{"compound": "KNiGa2(PO4)3·2H2O", "space_group": "No. 15", "method": "r²SCAN+U", "rms displacement of K along the a axis at 298 K [angstrom]": 0.214, "√⟨u_b²⟩ of K at 298 K [angstrom]": 0.140, "rms thermal displacement of K atoms parallel to c at 298 K [angstrom]": 0.251, "rms displacement of Ni along the a axis at 298 K [angstrom]": 0.078, "√⟨u_b²⟩ of Ni at 298 K [angstrom]": 0.084, "rms thermal displacement of Ni atoms parallel to c at 298 K [angstrom]": 0.091}
{"compound": "GaCoMn2", "space_group": "No. 44", "method": "r2SCAN", "rms displacement of Mn along the a axis at 298 K [angstrom]": 0.077, "√⟨u_b²⟩ of Mn at 298 K [angstrom]": 0.070, "rms thermal displacement of Mn atoms parallel to c at 298 K [angstrom]": 0.072, "rms displacement of Co along the a axis at 298 K [angstrom]": 0.071, "√⟨u_b²⟩ of Co at 298 K [angstrom]": 0.072, "rms thermal displacement of Co atoms parallel to c at 298 K [angstrom]": 0.074}
{"compound": "MnZrAs2O8", "space_group": "No. 119", "method": "r²SCAN+U", "rms thermal displacement of Mn atoms parallel to c at 298 K [angstrom]": 0.076, "u_rms,⊥c(Mn, 298 K) [angstrom]": 0.078, "rms thermal displacement of Zr atoms parallel to c at 298 K [angstrom]": 0.055, "u_rms,⊥c(Zr, 298 K) [angstrom]": 0.062, "rms thermal displacement of As atoms parallel to c at 298 K [angstrom]": 0.053, "u_rms,⊥c(As, 298 K) [angstrom]": 0.066}
{"compound": "ZrSi2O6", "space_group": "No. 15", "method": "r2SCAN", "rms displacement of O along the a axis at 298 K [angstrom]": 0.084, "√⟨u_b²⟩ of O at 298 K [angstrom]": 0.099, "rms thermal displacement of O atoms parallel to c at 298 K [angstrom]": 0.090}
{"compound": "W3Ti", "space_group": "No. 123", "method": "r2SCAN", "rms thermal displacement of Ti atoms parallel to c at 298 K [angstrom]": 0.063, "u_rms,⊥c(Ti, 298 K) [angstrom]": 0.061, "rms thermal displacement of W atoms parallel to c at 298 K [angstrom]": 0.055, "u_rms,⊥c(W, 298 K) [angstrom]": 0.055}
{"compound": "MgInGaTe4", "space_group": "I-4", "method": "r²SCAN+rVV10", "rms thermal displacement of Mg atoms parallel to c at 298 K [angstrom]": 0.145, "u_rms,⊥c(Mg, 298 K) [angstrom]": 0.132, "rms thermal displacement of In atoms parallel to c at 298 K [angstrom]": 0.120, "u_rms,⊥c(In, 298 K) [angstrom]": 0.132, "rms thermal displacement of Ga atoms parallel to c at 298 K [angstrom]": 0.119, "u_rms,⊥c(Ga, 298 K) [angstrom]": 0.121}
{"compound": "NiBaGe", "space_group": "No. 62", "method": "r2SCAN", "rms displacement of Ge along the a axis at 298 K [angstrom]": 0.128, "√⟨u_b²⟩ of Ge at 298 K [angstrom]": 0.086, "rms thermal displacement of Ge atoms parallel to c at 298 K [angstrom]": 0.104}
{"compound": "scheelite-type NdAsO4", "method": "r2SCAN", "rms thermal displacement of Nd atoms parallel to c at 298 K [angstrom]": 0.061, "u_rms,⊥c(Nd, 298 K) [angstrom]": 0.067, "rms thermal displacement of As atoms parallel to c at 298 K [angstrom]": 0.064, "u_rms,⊥c(As, 298 K) [angstrom]": 0.058, "rms thermal displacement of O atoms parallel to c at 298 K [angstrom]": 0.083, "u_rms,⊥c(O, 298 K) [angstrom]": 0.083}
{"compound": "AuI", "space_group": "P42/ncm", "method": "r²SCAN+rVV10", "rms thermal displacement of Au atoms parallel to c at 298 K [angstrom]": 0.177, "u_rms,⊥c(Au, 298 K) [angstrom]": 0.170, "rms thermal displacement of I atoms parallel to c at 298 K [angstrom]": 0.161, "u_rms,⊥c(I, 298 K) [angstrom]": 0.173}
{"compound": "EuLiO2", "space_group": "No. 62", "method": "r2SCAN", "rms displacement of Li along the a axis at 298 K [angstrom]": 0.114, "√⟨u_b²⟩ of Li at 298 K [angstrom]": 0.167, "rms thermal displacement of Li atoms parallel to c at 298 K [angstrom]": 0.097, "rms displacement of Eu along the a axis at 298 K [angstrom]": 0.079, "√⟨u_b²⟩ of Eu at 298 K [angstrom]": 0.067, "rms thermal displacement of Eu atoms parallel to c at 298 K [angstrom]": 0.080}
{"compound": "Y2BaS4", "space_group": "No. 63", "method": "r²SCAN+rVV10", "rms displacement of Ba along the a axis at 298 K [angstrom]": 0.083, "√⟨u_b²⟩ of Ba at 298 K [angstrom]": 0.108, "rms thermal displacement of Ba atoms parallel to c at 298 K [angstrom]": 0.109, "rms displacement of Y along the a axis at 298 K [angstrom]": 0.082, "√⟨u_b²⟩ of Y at 298 K [angstrom]": 0.086, "rms thermal displacement of Y atoms parallel to c at 298 K [angstrom]": 0.089}
{"compound": "MnSi(BO3)2", "space_group": "R-3", "method": "r²SCAN+U", "rms thermal displacement of Mn atoms parallel to c at 298 K [angstrom]": 0.072, "u_rms,⊥c(Mn, 298 K) [angstrom]": 0.076, "rms thermal displacement of Si atoms parallel to c at 298 K [angstrom]": 0.061, "u_rms,⊥c(Si, 298 K) [angstrom]": 0.052, "rms thermal displacement of B atoms parallel to c at 298 K [angstrom]": 0.072, "u_rms,⊥c(B, 298 K) [angstrom]": 0.058}
{"compound": "Co2C", "space_group": "No. 58", "method": "r2SCAN", "rms displacement of Co along the a axis at 298 K [angstrom]": 0.063, "√⟨u_b²⟩ of Co at 298 K [angstrom]": 0.064, "rms thermal displacement of Co atoms parallel to c at 298 K [angstrom]": 0.061, "rms displacement of C along the a axis at 298 K [angstrom]": 0.072, "√⟨u_b²⟩ of C at 298 K [angstrom]": 0.071, "rms thermal displacement of C atoms parallel to c at 298 K [angstrom]": 0.060}
{"compound": "AgSb5O13", "space_group": "No. 63", "method": "r2SCAN", "rms displacement of O along the a axis at 298 K [angstrom]": 0.089, "√⟨u_b²⟩ of O at 298 K [angstrom]": 0.079, "rms thermal displacement of O atoms parallel to c at 298 K [angstrom]": 0.082}
{"compound": "AlGaMgSe4", "space_group": "No. 82", "method": "r²SCAN+rVV10", "rms thermal displacement of Mg atoms parallel to c at 298 K [angstrom]": 0.130, "u_rms,⊥c(Mg, 298 K) [angstrom]": 0.113, "rms thermal displacement of Ga atoms parallel to c at 298 K [angstrom]": 0.104, "u_rms,⊥c(Ga, 298 K) [angstrom]": 0.102, "rms thermal displacement of Al atoms parallel to c at 298 K [angstrom]": 0.098, "u_rms,⊥c(Al, 298 K) [angstrom]": 0.109}
{"compound": "CaS3O10", "space_group": "No. 14", "method": "r2SCAN", "rms displacement of O along the a axis at 298 K [angstrom]": 0.151, "√⟨u_b²⟩ of O at 298 K [angstrom]": 0.141, "rms thermal displacement of O atoms parallel to c at 298 K [angstrom]": 0.144}
{"compound": "Bi4Ru2O11", "space_group": "P-1", "method": "r2SCAN", "rms displacement of Bi along the a axis at 298 K [angstrom]": 0.085, "√⟨u_b²⟩ of Bi at 298 K [angstrom]": 0.083, "rms thermal displacement of Bi atoms parallel to c at 298 K [angstrom]": 0.084, "rms displacement of Ru along the a axis at 298 K [angstrom]": 0.061, "√⟨u_b²⟩ of Ru at 298 K [angstrom]": 0.057, "rms thermal displacement of Ru atoms parallel to c at 298 K [angstrom]": 0.065}
{"compound": "FeBaN2", "space_group": "No. 15", "method": "r2SCAN", "rms displacement of Ba along the a axis at 298 K [angstrom]": 0.104, "√⟨u_b²⟩ of Ba at 298 K [angstrom]": 0.100, "rms thermal displacement of Ba atoms parallel to c at 298 K [angstrom]": 0.142, "rms displacement of Fe along the a axis at 298 K [angstrom]": 0.080, "√⟨u_b²⟩ of Fe at 298 K [angstrom]": 0.096, "rms thermal displacement of Fe atoms parallel to c at 298 K [angstrom]": 0.077}
{"compound": "NaAl(CO3)(OH)2", "space_group": "Imma", "method": "r2SCAN", "rms displacement of O along the a axis at 298 K [angstrom]": 0.096, "√⟨u_b²⟩ of O at 298 K [angstrom]": 0.118, "rms thermal displacement of O atoms parallel to c at 298 K [angstrom]": 0.090}
{"compound": "GaInCu2S4", "space_group": "No. 82", "method": "r2SCAN", "rms thermal displacement of S atoms parallel to c at 298 K [angstrom]": 0.094, "u_rms,⊥c(S, 298 K) [angstrom]": 0.093}
{"compound": "IrNiBiO6", "space_group": "No. 102", "method": "r²SCAN+U", "rms thermal displacement of O atoms parallel to c at 298 K [angstrom]": 0.067, "u_rms,⊥c(O, 298 K) [angstrom]": 0.085}
{"compound": "CdSO4", "space_group": "Cmcm", "method": "r2SCAN", "rms displacement of Cd along the a axis at 298 K [angstrom]": 0.122, "√⟨u_b²⟩ of Cd at 298 K [angstrom]": 0.109, "rms thermal displacement of Cd atoms parallel to c at 298 K [angstrom]": 0.090, "rms displacement of S along the a axis at 298 K [angstrom]": 0.080, "√⟨u_b²⟩ of S at 298 K [angstrom]": 0.091, "rms thermal displacement of S atoms parallel to c at 298 K [angstrom]": 0.094}
{"compound": "KRb3Cs2I6", "space_group": "No. 12", "method": "r²SCAN+rVV10", "rms displacement of Cs along the a axis at 298 K [angstrom]": 0.194, "√⟨u_b²⟩ of Cs at 298 K [angstrom]": 0.194, "rms thermal displacement of Cs atoms parallel to c at 298 K [angstrom]": 0.189, "rms displacement of Rb along the a axis at 298 K [angstrom]": 0.195, "√⟨u_b²⟩ of Rb at 298 K [angstrom]": 0.194, "rms thermal displacement of Rb atoms parallel to c at 298 K [angstrom]": 0.196}
{"compound": "Mg3B7O13F boracite", "method": "r2SCAN", "rms thermal displacement of Mg atoms parallel to c at 298 K [angstrom]": 0.075, "u_rms,⊥c(Mg, 298 K) [angstrom]": 0.072, "rms thermal displacement of B atoms parallel to c at 298 K [angstrom]": 0.064, "u_rms,⊥c(B, 298 K) [angstrom]": 0.059, "rms thermal displacement of O atoms parallel to c at 298 K [angstrom]": 0.068, "u_rms,⊥c(O, 298 K) [angstrom]": 0.063}